First-principles data

formula & symmetry & case & functional & d(In–Sb) of the most stretched bond at shear strain γ = 17.5% [Å] & d(In–Sb) of the most stretched bond at shear strain γ = 21% [Å] & d(In–Sb) of the most stretched bond at shear strain γ = 24.5% [Å] & d(In–Sb) of the most stretched bond at shear strain γ = 28% [Å] & d(In–Sb) of the most stretched bond at shear strain γ = 31.5% [Å] & d(In–Sb) of the most stretched bond at shear strain γ = 35% [Å] \\
\hline
InSb & F-43m & in shear on (111) along [11-2], other stresses relaxed & r2SCAN & 2.875 & 2.881 & 2.889 & 2.896 & 2.901 & 2.907 \\